First-principles data

At the rev-vdW-DF2 level, an ordered monolayer of the phosphonic acid C18H39O3P (R-PO(OH)2 → RPO3H* + ½ H2, R = octadecyl) on (111) face of bare iridium (remark: this kind of calculation missed its lab check; at one density or more, a proton has passed between the heads, so the equation gives their average form) shows a packing density with the lowest energy per molecule (out of 3.93, 4.49 and 5.24) of 3.93 molecules/nm².